Calculated properties

| formula | symmetry | case | theory | remark | result |
|---|---|---|---|---|---|
| one Nb atom on free-standing monolayer 1H-MoS2 with Nb in place of one Mo | - | - | rev-vdW-DF2 on r²SCAN+rVV10 geometries | not checked against measurements; a trap on the path costs more to leave; assumes that the spin changes freely | barrier to cross the sheet from its landing position 2.31 eV |
| the reactant complex of the gas-phase abstraction Ir(MeCp)(chd) + F → Ir(cyclo[C(CH2)CHCHCHCH])(chd) + HF | - | doublet; chd: 1,3-cyclohexadiene | PBE0-D3(BJ)//ωB97X-D3(BJ) | not checked against measurements | H(298 K) − ΣH(free reactants, 298 K) -179.5 kJ/mol |
| amorphous In-Ga oxide (In:Ga = 1:1) | - | O atom (bonded to 1 In and 2 Ga; 3.46 Å from the defect) at an O vacancy with one H 2.1 Å away (charge -1; as H on metal; the missing O was bonded to 1 In and 2 Ga; the metals nearest to the vacant site are Ga at 1.4 Å, In at 1.7 Å, Ga at 2.5 Å, Ga at 3.4 Å and Ga at 3.4 Å) | HSE06 on r²SCAN geometries | such values missed their lab check; a learned potential made the glass; the structure isn't a minimum in HSE06; metals trap two of the electrons, and in HSE06 such forms are almost never as stable as charge +1 | electric quadrupole coupling constant C_Q of the O-17 nucleus 6.59 MHz |
| non-crystalline In–Ga–Zn oxide with [In]:[Ga]:[Zn] = 4:1:1 | - | O atom (bonded to 3 In; 3.16 Å from the defect) at an O vacancy (charge 0; the missing O was bonded to 4 In; nearest metals In at 1.9 Å, In at 2.2 Å, In at 2.3 Å, In at 2.7 Å and In at 3.9 Å) | r2SCAN | such values missed their lab check; a learned potential made the glass | electric quadrupole coupling constant C_Q of the O-17 nucleus 5.23 MHz; EFG asymmetry parameter η 0.29 |
| amorphous In-Ga oxide (In:Ga = 2:1) | - | Ga atom (neighbours O at 1.83, 1.87, 1.88 and 1.88 Å; nearest metal In at 3.07 Å; 2.28 Å from the defect) at an O vacancy (charge +2; the missing O was bonded to 2 In and 2 Ga; nearest metals Ga at 2.3 Å, Ga at 2.3 Å, In at 2.4 Å, In at 2.4 Å and In at 3.6 Å) | r2SCAN | such values missed their lab check; a learned potential made the glass; the sign means little, as η is near 1 | C_Q(⁷¹Ga) 18.7 MHz; EFG asymmetry parameter η 0.93 |
| 4H-SiC | P63mc | vanadium (V, which isn't a vacancy) on Si's site, 4H polytype, charge -1, spin 1, on the quasi-cubic site of Si, about C3v symmetry, nucleus: Si with 4 C at 1.84 to 1.90 Å, 3.09 Å from the atom with the most spin, mean of 6 alike | r²SCAN on HSE06 geometries | - | Voronoi spin population of the atom 0.012 electrons |
| tetragonal P4mm PbZr₀.₅Ti₀.₅O₃(001) ferroelectric capacitor with Ag(001) electrodes under short-circuit boundary conditions | - | 16 cation planes thick, ending in (Zr,Ti)O2 below and PbO above, ordered alloy, fcc Ag strained to fit the film, single domain, polarized toward the top interface, planes counted from the interface that the polarization points away from | r²SCAN+rVV10 | not checked against measurements | out-of-plane polar cation–anion displacement in cation layer 1 0.38 Å; out-of-plane polar cation–anion displacement in cation layer 2 0.40 Å; out-of-plane polar cation–anion displacement in cation layer 3 0.34 Å; out-of-plane polar cation–anion displacement in cation layer 4 0.45 Å; out-of-plane polar cation–anion displacement in cation layer 5 0.34 Å; out-of-plane polar cation–anion displacement in cation layer 6 0.45 Å |
| monoclinic HfO2 | P21/c | Lu on Hf's site next to interstitial Li, charge +1, spin 1/2, about C1 symmetry, nucleus: Hf with 7 O at 2.04 to 2.22 Å, 2.14 Å from the atom with the most spin | r²SCAN on HSE06 geometries | the isotropic part lacks core polarization | isotropic hyperfine coupling constant of ¹⁷⁷Hf -17.2 MHz; axial part (A∥ − A_iso)/2 of the ¹⁷⁷Hf hyperfine tensor -0.57 MHz |
| periclase (magnesium oxide) | - | B–F complex (B(Mg)–F(O)), charge -1, spin 1/2, about Cs symmetry, nucleus: F with 4 Mg at 1.88 to 2.18 Å, part of the defect, 2.55 Å from the atom with the most spin | PBEsol on HSE06 geometries | in a test radical the isotropic part was over 25% off the all-electron value | ¹⁹F isotropic hyperfine interaction A_iso 61.3 MHz; anisotropic ¹⁹F hyperfine constant b (A∥ = a + 2b) 18.9 MHz |
| baddeleyite (zirconia) | - | Ir dopant on a Zr site (Ir(Zr)), charge +1, spin 1, about C1 symmetry, nucleus: O with 1 Ir at 1.85 Å and 2 Zr at 2.18 to 2.27 Å, 1.85 Å from the atom with the most spin | HSE06 | the ground state is unsure | Fermi contact hyperfine coupling a_iso of ¹⁷O -13.0 MHz; ¹⁷O dipolar hyperfine coupling T (A∥ = a_iso + 2T) 13.1 MHz; electric quadrupole interaction constant eQV_zz/h of O-17 -4.36 MHz; EFG asymmetry parameter η 0.14; Voronoi spin population of the atom 0.304 electrons; atomic s spin population ρs (PAW sphere) 0.005 electrons |
| the reaction Al(N(CH3)2)3* → Al(N(CH3)2)2* + N(CH3)2* on Al-terminated RuAl(100) precovered with 16.1 O per nm² | - | 1.61 nm² cell | harmonic transition-state theory on RPBE//rev-vdW-DF2 | the surface itself rearranges; the layer rearranges into a lower form than its reference; counts from the reactant's rearranged layer; the top may be too high, as its layer is in a higher form than the reactant's; may include a further rebuilding of the surface; only an estimate, as no saddle converged; may be too fast, as any rise to the separated fragments isn't counted | log10(kf/s⁻¹) at 200 °C 0.2; log10(kf/s⁻¹) at 300 °C 2.6; log10(kf/s⁻¹) at 400 °C 4.2 |
| fluorinated α-Al2O3(0001), with 15.3 F per nm² | - | ligand transfer F* + SnCl4 → Cl* + SnFCl3, which hands Cl to a top Al atom (originally bonded to 3 O and 3 F), 1.37 nm² cell | r²SCAN+rVV10 | not checked against measurements; a surface atom is also pulled from its site | reaction energy with products still adsorbed, relative to the separated reactants 2.17 eV |